DFT results

With r2SCAN+U, we obtain for FePdSbO6 (space group P-31c) (at 300 K) a median mean free path of heat carriers of 54 nm, a median group velocity of heat-carrying phonons of 3.4 km/s and a median τ of heat-carrying phonons of 12 ps.
Calculations on ScIn(AsO₄)₂ (space group #119) (300 K) with DFT (r2SCAN) yield a median mean free path of heat carriers of 26 nm, a median group velocity of heat-carrying phonons of 3.4 km/s and a median τ of heat-carrying phonons of 6.9 ps.
Calculations on SnGe7 (space group P-43m) (at 300 K) with DFT (r2SCAN) yield a median mean free path of heat carriers of 310 nm, a median group velocity of heat-carrying phonons of 2.6 km/s and a median τ of heat-carrying phonons of 110 ps.
Calculations on Mn₂CrSe₆ (space group #12) (300 K) with r2SCAN+rVV10 yield a median mean free path of heat carriers of 56 nm, a median group velocity of heat-carrying phonons of 2.2 km/s and a median τ of heat-carrying phonons of 21 ps.
With DFT (r2SCAN), we obtain for MgZn₃(CO₃)₄ (space group #148) (300 K) a median mean free path of heat carriers of 20 nm, a median group velocity of heat-carrying phonons of 3.4 km/s and a median τ of heat-carrying phonons of 4.7 ps.
Calculations on BiSc(BO₃)₂ (space group #148) (600 K) with DFT (r2SCAN) yield a median mean free path of heat carriers of 6.0 nm, a median group velocity of heat-carrying phonons of 2.7 km/s and a median τ of heat-carrying phonons of 2.5 ps.
With DFT (r2SCAN), we obtain for chalcopyrite-type LiPN₂ (300 K) a median mean free path of heat carriers of 66 nm, a median group velocity of heat-carrying phonons of 5.9 km/s and a median τ of heat-carrying phonons of 11 ps.
With r2SCAN+rVV10, we obtain for EuMg₂Bi₂ (space group #164) (300 K) a median mean free path of heat carriers of 33 nm, a median group velocity of heat-carrying phonons of 1.4 km/s and a median τ of heat-carrying phonons of 26 ps.
With DFT (r2SCAN), we obtain for GdBiO₄ (space group #14) (300 K) a median mean free path of heat carriers of 25 nm, a median group velocity of heat-carrying phonons of 2.4 km/s and a median τ of heat-carrying phonons of 9.4 ps.
Calculations on Mg₅Ni₃O₈ (space group #166) (300 K) with r2SCAN+U yield a median mean free path of heat carriers of 82 nm, a median group velocity of heat-carrying phonons of 4.8 km/s and a median τ of heat-carrying phonons of 17 ps.
Calculations on KNaTiO₃ (space group #15) (600 K) with DFT (r2SCAN) yield a median mean free path of heat carriers of 3.8 nm, a median group velocity of heat-carrying phonons of 3.2 km/s and a median τ of heat-carrying phonons of 1.5 ps.
Calculations on Ba₆TeSe₂S₃ (space group #12) (300 K) with r2SCAN+rVV10 yield a median mean free path of heat carriers of 41 nm, a median group velocity of heat-carrying phonons of 1.8 km/s and a median τ of heat-carrying phonons of 21 ps.
Calculations on NiInTeO₆ (space group #102) (600 K) with r2SCAN+U yield a median mean free path of heat carriers of 10 nm, a median group velocity of heat-carrying phonons of 3.0 km/s and a median τ of heat-carrying phonons of 3.2 ps.
Calculations on Ba2MnTe3 (space group Pnma) (at 300 K) with r2SCAN+rVV10 yield a median mean free path of heat carriers of 20 nm, a median group velocity of heat-carrying phonons of 1.5 km/s and a median τ of heat-carrying phonons of 14 ps.
Calculations on Zr₂MoO₆ (space group #2) (600 K) with r2SCAN+U yield a median mean free path of heat carriers of 20 nm, a median group velocity of heat-carrying phonons of 4.1 km/s and a median τ of heat-carrying phonons of 4.4 ps.
Calculations on La₃YFe₄O₁₂ (space group #6) (300 K) with r2SCAN+U yield a median mean free path of heat carriers of 62 nm, a median group velocity of heat-carrying phonons of 3.2 km/s and a median τ of heat-carrying phonons of 15 ps.